## reaction TiCpCl3* → Ti(cyclo[CCHCHCHCH])Cl3* + H* on Al-terminated Al3Ti(110) precovered with 2.9 CH3CH(CH2)CH3 per nm², supercell area of 1.4 nm²
rev-vdW-DF2 results
remark: this method missed its lab check on clean surfaces' barriers; the layer rearranges into a higher form than its reference, and a lower one may exist; the search may have missed a lower arrangement of the layer; any barrier to entering the layer is left out
E_a,app (from the gas-phase reactant): 0.24 eV

## oxygen loss from adsorbed HCOOH (HCOOH* → CHOH* + O*) on the Ru(0001) slab carrying 1.9 preadsorbed C5H4Me groups per nm², supercell area of 1.59 nm²
optB88-vdW//rev-vdW-DF2 results
remark: the same calculation in rev-vdW-DF2 missed its lab check on clean surfaces' barriers; any barrier to entering the layer is left out
E_a,app (from the gas-phase reactant): -0.11 eV

## elementary step MoO2Cl2* → MoO2Cl* + Cl* on CO-covered Mo(321) with 7.2 preadsorbed CO per nm², supercell area of 1.11 nm²
RPBE//rev-vdW-DF2 results
remark: the barrier may be too high, as the path starts above the reactants' lowest state; the surface itself rearranges; the layer rearranges into a higher form than its reference, and a lower one may exist
E_a,app (from the gas-phase reactant): -1.39 eV

## the reaction SiCl3I* → SiCl3* + I* on Ni/Si-terminated NiSi(010) (axes b < a < c)
RPBE//rev-vdW-DF2 results
E_a,app (from the gas-phase reactant): 0.80 eV